Simulation summary

[optPBE-vdW] AgBaSeF [P4/nmm, tetragonal] (remark: doubtful: it includes the strain energy of another functional's geometry): formation energy from the elements = -2.2 eV atom⁻¹